First-principles data

Calculations on P on Si's site in β-Si3N4 (P63/m) (charge +1) with DFT-HSE06 yield a distance from P to N (the 4 nearest N) of 1.65 Å and a stretching force constant between P and N (the 4 nearest N) of 18.3 eV/Å². Calculations on a P interstitial in BN (No. 216) (charge +3) with DFT-PBEsol (remark: from a small supercell, whose images affect the defect strongly) yield a distance from P to N (the 3 nearest N) of 1.68 Å, a stretching force constant between P and N (the 3 nearest N) of 20.1 eV/Å², a distance from P to N (the 4th nearest N) of 1.79 Å, a stretching force constant between P and N (the 4th nearest N) of 6.7 eV/Å², a distance from P to B (the nearest B) of 1.92 Å and a stretching force constant between P and B (the nearest B) of 10.8 eV/Å².